Calculated properties

Formula & Space group & Case & Theory & Result \\
\hline
Cu2SnTe3 & Imm2 & +3% biaxial strain in the (010) plane & PET-OMAD-S (machine-learned potential) & energy relative to the unstrained cell 13.40 meV/atom; mean in-plane stress, positive in tension 2.471 GPa \\
RbLiZnF₆ (rubidium lithium zinc fluoride) & P312, no. 149 & uniaxial strain ε = +1.5% along [0001] & BEEF-vdW & energy relative to the unstrained cell -0.001 meV/atom; uniaxial stress, positive in tension 0.306 GPa \\
Ag₂Sr₂AsPO₈ & Amm2, no. 38 & uniaxial strain ε = +1% along [010] & PET-MAD-S 1.6 (machine-learned potential) & energy relative to the unstrained cell 0.430 meV/atom; uniaxial stress, positive in tension 0.968 GPa \\
Pb3SnSe4 & R-3m & -1% biaxial strain in the (0001) plane & DFT-r2SCAN & energy relative to the unstrained cell 1.397 meV/atom; mean in-plane stress, positive in tension -0.776 GPa \\
Al₅P₂As₂Bi & R3m, no. 160 & biaxially strained by -1.5% in the (0001) plane & DFT-HSE06 & energy relative to the unstrained cell 5.518 meV/atom; mean in-plane stress, positive in tension -2.456 GPa \\
LaTaO₄ (lanthanum tantalum oxide) & Cmc2₁, no. 36 & biaxially strained by +3% in the (100) plane & r2SCAN+SOC & energy relative to the unstrained cell 16.21 meV/atom; mean in-plane stress, positive in tension 6.044 GPa \\
CdI2-type VI2 & P-3m1 & -1.5% uniaxial strain along [1-100] & MACE-MPA-0+D3(BJ) (machine-learned potential) & energy relative to the unstrained cell 1.369 meV/atom; uniaxial stress, positive in tension -0.902 GPa \\
stannite SnHgCu₂Se₄ & - & under +1.5% shear between [001] and [110] & DFT (LDA) & energy relative to the unstrained cell 0.533 meV/atom; shear stress 0.482 GPa \\
Rb₃CsTeHI & Imm2, no. 44 & under +4.5% shear between [100] and [010] & PET-MAD-S 1.6 (machine-learned potential) & energy relative to the unstrained cell 1.699 meV/atom; shear stress 0.276 GPa \\
Ag2HgSnS4 & I-42m & -1% uniaxial strain along [001] & r2SCAN+SOC & energy relative to the unstrained cell 0.205 meV/atom; uniaxial stress, positive in tension -0.264 GPa \\
tetragonal SiS₂ & I4̄2d, no. 122 & biaxially strained by -0.8% in the (001) plane & DFT-PBEsol & energy relative to the unstrained cell 0.249 meV/atom; mean in-plane stress, positive in tension -0.174 GPa \\
Ga₂CS & I4̄2d, no. 122 & biaxially strained by -3.6% in the (100) plane & PET-OMAD-S (machine-learned potential) & energy relative to the unstrained cell 24.61 meV/atom; mean in-plane stress, positive in tension -7.252 GPa \\